{"compound": "melt-quenched amorphous Se-Sb-As-Ge (24 at.% Sb, 21 at.% As and 16 at.% Ge, balance Se)", "method": "r2SCAN with HSE06's shift", "remark": "a learned potential made the glass", "refractive index n at λ = 1550 nm": 3.647}
{"compound": "melt-quenched amorphous Te-Ge-Sb-Ag (23 at.% Ge, 11 at.% Sb and 10 at.% Ag, balance Te)", "method": "r2SCAN with HSE06's shift", "remark": "a learned potential made the glass", "refractive index n at λ = 1550 nm": 4.935}